Simulation summary

Pd$_{7}$Se$_{2}$ (P2$_{1}$/c) | PBEsol | minimum first-shell distance around Se: 2.436 Å | maximum distance from Se to its first-shell neighbors: 2.823 Å
ordered CdS$_{0.75}$Se$_{0.25}$ (C2/m) | r2SCAN | minimum first-shell distance around Se: 2.802 Å | maximum distance from Se to its first-shell neighbors: 2.814 Å
Mo₃ReS₅Se₃ (Pm, No. 6) | PBE+D3(BJ) | minimum first-shell distance around Se: 2.519 Å | maximum distance from Se to its first-shell neighbors: 2.546 Å
WMoSe$_{2}$Te$_{2}$ (P2$_{1}$/m) | PBE+D3(BJ) | minimum first-shell distance around Se: 2.502 Å | maximum distance from Se to its first-shell neighbors: 2.550 Å
ordered GeSe$_{0.5}$Te$_{0.5}$ (Pmn2$_{1}$), strained +3.38% in shear between [001] and [010] | r2SCAN+rVV10 (remark: doubtful: two programs disagree under rev-vdW-DF2) | minimum first-shell distance around Se: 2.537 Å
In$_{6}$Se$_{7}$ (P2$_{1}$/m) | r2SCAN | minimum first-shell distance around Se: 2.655 Å | maximum distance from Se to its first-shell neighbors: 3.156 Å
Ge$_{4}$SSe$_{2}$Te (Pm) | rev-vdW-DF2 | minimum first-shell distance around Se: 2.575 Å | maximum distance from Se to its first-shell neighbors: 2.620 Å
β-Ga2Se3 (Cc) | PBE | minimum first-shell distance around Se: 2.376 Å | maximum distance from Se to its first-shell neighbors: 2.509 Å
Cd$_{4}$S$_{2}$SeTe (Cm) | r2SCAN | minimum first-shell distance around Se: 2.651 Å | maximum distance from Se to its first-shell neighbors: 2.692 Å
SnSSe (C2/m) | PBE+D3(BJ) | minimum first-shell distance around Se: 2.716 Å | maximum distance from Se to its first-shell neighbors: 2.719 Å
ordered CdS$_{0.5}$Se$_{0.5}$ (Cm) | PBE | minimum first-shell distance around Se: 2.648 Å | maximum distance from Se to its first-shell neighbors: 2.674 Å
TeSe$_{5}$ (C2) | PBEsol | minimum first-shell distance around Se: 2.437 Å | maximum distance from Se to its first-shell neighbors: 2.661 Å
NiCuSe$_{2}$S$_{2}$ (P2/m) | PBEsol | minimum first-shell distance around Se: 2.369 Å | maximum distance from Se to its first-shell neighbors: 2.424 Å
Al$_{8}$Te$_{2}$Se$_{5}$S (Pm) | PBE+D3(BJ) | minimum first-shell distance around Se: 2.438 Å | maximum distance from Se to its first-shell neighbors: 2.492 Å
VCrSe2 (C2/m) | PBE | minimum first-shell distance around Se: 2.563 Å | maximum distance from Se to its first-shell neighbors: 2.676 Å
Zr$_{2}$TiMoSe$_{8}$ (P2/m) | PBE+D3(BJ) | minimum first-shell distance around Se: 2.558 Å | maximum distance from Se to its first-shell neighbors: 2.668 Å